Calculated properties

Within GGA-PBEsol, the (100) surface of Zn2Cr3O8 (C2/m) (14.2 Å film) is found to have a magnetic moment of 0.46 μ_B/atom.

Hg2U(10-11) surface (P6/mmm) (t_film = 9.8 Å) was studied in MS-B86bl, where its magnetic moment equals 0.65 μ_B/atom.

Within AM05, Co2Ni2Ru(100) surface (C2/m) (t_film = 7.2 Å) is found to have a magnetic moment of 0.89 μ_B/atom.

F6InNi (R-3) was studied in r²SCAN, where its magnetic moment equals 0.38 μ_B/atom.

Within r²SCAN, C2CrTa(110) surface (P4/mmm) (t_film = 10.8 Å) is found to have a magnetic moment of 0.60 μ_B/atom.

Within BEEF-vdW, Al2CrIr(110) surface (Fm-3m) (t_film = 4.2 Å) is found to have a magnetic moment of 0.99 μ_B/atom.

Co5CrGa4(101) surface (P4/mmm) (t_film = 8.3 Å) was studied in GGA-PBEsol, where its magnetic moment equals 0.42 μ_B/atom.

A 2D form of I4MoOTl (C2) (number of layers: 3) was studied in HSE (remark: not the ground state), where its magnetic moment equals 0.14 μ_B/atom.